Calculated properties

formula, symmetry, functional, width of the photon-energy range with hyperbolic dispersion [eV], absorptive part ε_2 of the interband dielectric function averaged from 800 to 2500 nm
intermetallic Hf5NbRh4, P4/mmm, r2SCAN meta-GGA, 0.00, 41
intermetallic Y2RhAu, Amm2, r2SCAN meta-GGA, 0.00, 34
Sc2NiPdGa4, Amm2, r2SCAN meta-GGA, 0.00, 28
intermetallic Ba2CuAu3, Fmmm, r2SCAN meta-GGA, 0.00, 16